DFT results

According to r²SCAN+rVV10, NaCeNiSe3 in #11 has a closest Ni–Se contact distance of 2.38 Å, a closest Ce–Se contact distance of 2.88 Å and a closest Na–Se contact distance of 3.00 Å.
According to HSE06 hybrid DFT, BaCe2PdS5 in I4/mcm has a calculated band gap of 0.39 eV.
According to r2SCAN meta-GGA, Zr2RhPd5 in #55 has an imaginary dielectric function ε2 (interband only) at 3 eV of 23 and an imaginary dielectric function ε2 (interband only) at 5 eV of 8.8.
According to r2SCAN meta-GGA, Zr2AuAl3 in #166 has an enthalpy of formation of -0.68 eV per atom.